First-principles data

In-Zn-O in the amorphous phase (In:Zn at. ratio 2:1), In atom (bonded to 6 O; 2.61 Å from the defect) at an O vacancy holding two H (charge +2; as one H on metal and a hydroxyl; the missing O was bonded to 4 In; nearest metals In at 1.9 Å, In at 2.0 Å, In at 2.4 Å, In at 2.6 Å and In at 3.3 Å) by HSE06 on r²SCAN geometries (remark: such values missed their lab check, which had only other elements; a learned potential made the glass; includes a lasting rearrangement of the glass; the sign means little, as η is near 1) → quadrupole coupling C_Q of ¹¹⁵In 193 MHz
In-Zn-O in the amorphous phase (In:Zn at. ratio 5:1), In atom (bonded to 6 O at 2.12 to 2.34 Å) (the 3rd highest in coupling of 3 such), defect-free, melt-quenched sample 4 by r²SCAN (remark: such values missed their lab check, which had only other elements; a learned potential made the glass; the sign means little, as η is near 1) → quadrupole coupling C_Q of ¹¹⁵In -182 MHz, field-gradient asymmetry η 0.94